Simulation summary

With DFT (PBEsol), we obtain for the band of the wag of NH2 bonded to N and Ru (mixed with the N-N stretch of NH2 bonded to N and Ru; skeletal bend at Ru bonded to two N and two O; one mode per cell) at the reacting site after the step O-Ru(EtCp)* + N2H4 → O-Ru(NHNH2)* + EtCpH (earlier: Ru(EtCp)(dmpd) binds at O-H and loses dmpd as Hdmpd; dmpd = 2,4-dimethylpentadienyl) on OH-terminated α-cristobalite SiO2(101) with 4.9 single Si-OH groups per nm² (1.6 nm² surface cell) (remark: such values missed their lab check in r2SCAN+rVV10; the product may have lower forms) an ω_harm of 1079 1/cm.

With r2SCAN+rVV10, we obtain for the band of the bend of OH bonded to three Mo (mixed with the Mo-O stretch of OH bonded to three Mo; the lower in wavenumber of 2 such; one mode per cell) at the reacting site after the step H2O → OH* + H* (H2O dissociates at a bond to H) on Mo(110), with half a layer of O in threefold hollows (2×1) (1.1 nm² cell) (remark: such values missed their lab check in r2SCAN+rVV10; the product may have lower forms) an ω_harm of 593 1/cm and a harmonic frequency of the deuterated isotopologue (D replacing H) of 485 1/cm.

With DFT (PBEsol), we obtain for the band of the symmetric N-C stretch of CH3 bonded to N (one mode per cell) at the reacting site after the step SiMe3(NMe2) → SiMe3* + NMe2* on pristine Ag(111) slab (1.2 nm² surface cell) (remark: such values missed their lab check in r2SCAN+rVV10; the product may have lower forms) an ω_harm of 922 1/cm.

With DFT (PBEsol), we obtain for the band of the symmetric N-H stretch of weakly hydrogen-bonded NH2 bonded to Si (4 modes per cell) at the reacting site before the step N-H* + HfCl4 → N-HfCl3* + HCl on (0001)-oriented β-Si3N4 with 6.0 NH2 and 6.0 NH surface species per nm² (1.5 nm² surface cell) (remark: such values missed their lab check in r2SCAN+rVV10) a harmonic vibrational frequency (intensity-weighted average) of 3367 1/cm.

Calculations on the band of the Si-Si stretch of SiH2 bonded to Cl and Si (mixed with the motion of the slab's own bonds; one mode per cell) at the reacting site after the step SiH2Cl2(g) → SiH2Cl* + Cl* (at two neighbouring top atoms (bare Si and bare Si)) on H-terminated Si(111) (apart from the reaction site) (1.2 nm² surface cell) with rev-vdW-DF2 (remark: the product may have lower forms; less sure, as it couples to atoms that were held) yield an ω_harm of 431 1/cm.

Calculations on the band of the symmetric C-H stretch of CH3 bonded to Si (2 modes per cell) at the reacting site before the step O-H* + O-SiMe2(NMe2)* → (O)2SiMe2* + HNMe2 (earlier: SiMe2(NMe2)2 binds at O-H and loses NMe2 as HNMe2) on (0001)-oriented α-Al2O3 with a hydroxylated surface (15.3 bridging OH sites/nm²) (1.4 nm² surface cell) with DFT (PBEsol) (remark: such values missed their lab check in r2SCAN+rVV10) yield a harmonic vibrational frequency (intensity-weighted average) of 2941 1/cm.

Calculations on Be_Ga–V_Sb in gallium antimonide (GaSb) (charge +2, C3v symmetry, local vibrational mode: the 2nd highest of 2) with HSE06 at r2SCAN's lattice yield a vibrational wavenumber in the harmonic approximation using a cell with 64 sites and a single k point of 275 1/cm.

With PBEsol at r2SCAN's lattice, we obtain for Mg on Ga's site next to interstitial Be in wurtzite GaN (space group P63mc) (charge +1, Cs symmetry, local vibrational mode: the highest of 8) a harmonic vibrational wavenumber of 847 1/cm.

With DFT (PBEsol), we obtain for the band of the Si-O stretch of O bonded to three Hf and Si (mixed with the Hf-O stretch of O bonded to Hf and Si; one mode per cell) at the reacting site after the step O-H* + Si(nPr)Cl3 → O-Si(nPr)Cl2* + HCl on HfO2(-111) (monoclinic, hydroxylated, terminal OH 2.3/nm², bridging OH 2.3/nm²) (1.3 nm² surface cell) (remark: such values missed their lab check in r2SCAN+rVV10; the product may have lower forms) an ω_harm of 574 1/cm.

With rev-vdW-DF2, we obtain for the band of the Ga-O stretch of OH bonded to Ga and W (mixed with the antisymmetric W-F stretch of F bonded to W; Ga-F stretch of F bonded to Ga and W; one mode per cell) at the reacting site before the step O-H* + O-WF5* → (O)2WF4* + HF (earlier: WF6 binds at O-H and loses F as HF) on amorphous InGaZnO4 surface model (OH coverage = 6.9 nm⁻²) (1.2 nm² surface cell) (remark: such values missed their lab check in r2SCAN+rVV10; one small patch, and a learned potential made the glass) an ω_harm of 557 1/cm.

Calculations on As_Ge–H_i in germanium (Ge) (at the measured lattice, charge 0, C3v symmetry, local vibrational mode: the 2nd highest of 2, a bend or wag of H across its bond to Ge, 2-fold degenerate) with r2SCAN meta-GGA (remark: the cell may be too small) yield a harmonic vibrational wavenumber of 762 1/cm, a vibrational wavenumber in the harmonic approximation using a cell with 64 sites and a single k point of 733 1/cm and a harmonic wavenumber with deuterium substituted for the hydrogen atom of the defect of 540 1/cm.

With RPBE at r2SCAN's lattice, we obtain for N_P–V_Ga in gallium phosphide (GaP) (charge -3, C3v symmetry, local vibrational mode: the highest of 2, 2-fold degenerate) a vibrational wavenumber in the harmonic approximation using a cell with 64 sites and a single k point of 614 1/cm.

With DFT (PBEsol), we obtain for the band of the C-C stretch of CH bonded to two C, Pt and Ru (mixed with the bend of CH bonded to two C, Pt and Ru; the lower in wavenumber of 2 such; 2 modes per cell) at the reacting site after the step Pt(MeCp)Me3 → C9H15Pt* + H* (Pt(MeCp)Me3 dissociates at a C-H bond of the ring's methyl) on pristine Ru(0001) slab (1.0 nm² surface cell) (remark: such values missed their lab check in r2SCAN+rVV10; the product may have lower forms) a harmonic vibrational frequency (intensity-weighted average) of 926 1/cm.

Calculations on Be on Ga's site next to N on As's site in zinc-blende GaAs (space group F-43m) (charge -1, C3v symmetry, local vibrational mode: the highest of 4, shared by the defect's N and Be) with r2SCAN meta-GGA yield a harmonic vibrational wavenumber of 531 1/cm, a vibrational wavenumber in the harmonic approximation using a cell with 64 sites and a single k point of 541 1/cm and a harmonic LVM frequency (defect nitrogen as ¹⁵N instead of ¹⁴N) of 520 1/cm.

Calculations on N_O–N_O in magnesium oxide (MgO) (charge +3, C2v symmetry, local vibrational mode: the highest of 2, mainly a stretch of N-N) with RPBE at r2SCAN's lattice (remark: its lab check passed, but had no case like this) yield a harmonic vibrational wavenumber of 1747 1/cm.

With rev-vdW-DF2, we obtain for the band of the bend of OH bonded to three La (mixed with the bend of OH bonded to Hf and two La; the 2nd highest in wavenumber of 3 such; 2 modes per cell) at the reacting site after the step O-H* + HfCl4 → O-HfCl3* + HCl on hydroxylated hexagonal La2O3(0001), with 10.0 OH per nm² (1.2 nm² cell) (remark: such values missed their lab check in r2SCAN+rVV10; one of several forms of this termination; the product may have lower forms) a harmonic vibrational frequency (intensity-weighted average) of 625 1/cm.

Calculations on the band of the bend of CH bonded to two C and Ir (mixed with the C-C stretch of CH bonded to two C and Ir; the 4th highest in wavenumber of 6 such; one mode per cell) at the reacting site after the step RuCp2 → Ru(C5H5)* + C5H5* on Ir(111), with a quarter layer of O in fcc hollows (2×2) (1.0 nm² surface cell) with rev-vdW-DF2 (remark: such values missed their lab check in r2SCAN+rVV10; the product may have lower forms) yield an ω_harm of 1053 1/cm.

Calculations on Ca_Al–H_i in aluminum nitride (AlN) (charge +1, C1 symmetry, local vibrational mode: the 3rd highest of 3, a bend or wag of H across its bond to N) with r2SCAN meta-GGA yield a harmonic vibrational wavenumber of 1006 1/cm.

Calculations on the band of the bend of GeH bonded to Ge and two Si (2 modes per cell) at the reacting site before the step O-H* + Hf(NMe2)4 → O-Hf(NMe2)3* + HNMe2 on Si0.5Ge0.5(100), with OH on each dimer's Si and H on its Ge, on alternate sides of the row (1.2 nm² surface cell) with r2SCAN+rVV10 (remark: one random arrangement of the alloy) yield a harmonic vibrational frequency (intensity-weighted average) of 561 1/cm and a harmonic frequency of the deuterated isotopologue (D replacing H) of 400 1/cm.